RPBE gives a 3-atom Ru cluster on TiN(111) capped by 1 ML NH occupying the N sites of the following layer (lowest-energy isomer identified, without surface reaction) (remark: the same calculation in r2SCAN+rVV10 missed its lab check; rests on an intact structure that is metastable against reacting with the surface; an idealized termination) an Eb/n relative to isolated adatoms (positive = attractive) of 0.37 eV, an adatom detachment energy (one atom, final state an isolated adatom) of 1.17 eV, an E/atom above the bulk metal of 3.13 eV and an E_bind per atom, free-atom reference (positive = stable) of 2.84 eV. GGA-PBEsol predicts that a 5-atom Al cluster on α-cristobalite SiO2(101) with 4.9 F per nm² (lowest form found, unreacted with the surface) (remark: the same calculation in r2SCAN+rVV10 missed its lab check; rests on an intact structure that is metastable against reacting with the surface; the flat form isn't level) has an Eb/n relative to isolated adatoms (positive = attractive) of 1.82 eV, an adatom detachment energy (one atom, final state an isolated adatom) of 2.69 eV, an E/atom above the bulk metal of 1.83 eV, an E_bind per atom, free-atom reference (positive = stable) of 1.98 eV and a binding energy relative to separate adsorbed clusters of 3 and 2 atoms (positive if bound) of 3.41 eV.